Computed values

Task: estimate the BLYP result for Ga2PSb (R-3m).
Answer: energy of formation 0.1 eV per atom

Q: What does PBEsol give for InScY2N4 (P2/m)?
A: The energy of formation is -1.4 eV per atom.

Task: estimate the SevenNet-l3i5 (machine-learned potential) result for TaBi2PO8 (Cm).
Answer: energy of formation -1.8 eV per atom

Task: estimate the LDA result for Hf2ZrNbS8 (P-4m2) (remark: doubtful: it includes the strain energy of another functional's geometry).
Answer: energy of formation -1.3 eV per atom

Q: What does PBEsol+D3(BJ) give for Mg5S3Te2 (I-4m2) (remark: doubtful: it relaxed to a cell whose proportions differ from the given one's by over 8%)?
A: The energy of formation is -1.2 eV per atom.

Task: estimate the PET-OMat-S (machine-learned potential) result for NiCo2Cu (P3m1).
Answer: energy of formation 0.0 eV per atom

Q: What does MACE-MPA-0 (machine-learned potential) give for Ba3HfTi2O9 (P4mm)?
A: The energy of formation is -3.3 eV per atom.

Task: estimate the r2SCAN+rVV10 result for HgCl (Pm-3m).
Answer: energy of formation -0.3 eV per atom
Measurements on Hg2Cl2 (calomel, I4/mmm) find a formation enthalpy of -265.4 kJ/mol (298.15 K).

Task: estimate the PBEsol result for Mo2TaB6 (P6/mmm).
Answer: energy of formation -0.5 eV per atom

Q: What does r2SCAN give for ordered Ta0.5Nb0.5O2 (Cmmm) (remark: doubtful: it includes the strain energy of another functional's geometry)?
A: The energy of formation is -2.8 eV per atom.

Q: What does PBEsol give for SnAl2O5 (Pnma)?
A: The energy of formation is -2.4 eV per atom.

Task: estimate the MACE-MPA-0 (machine-learned potential) result for Pt4S3Se3Te2 (P3m1) (remark: doubtful: it includes the strain energy of another functional's geometry).
Answer: energy of formation 0.1 eV per atom